We ran r²SCAN+rVV10 on a freestanding (100)-oriented ZrO2 thin film 6 cation layers thick, cut from the ferroelectric orthorhombic Pca2_1 phase (polar axis: c, surface substitution: one O by 2 F, substitutions per face: 1, cell area: 26 Å²) (remark: not checked against measurements) and found that its average bond length in cation layer 1 from the surface (averaged over both surfaces) is 2.094 Å, its average bond length in cation layer 2 from the surface (averaged over both surfaces) is 2.141 Å and its average bond length in cation layer 3 from the surface (averaged over both surfaces) is 2.145 Å.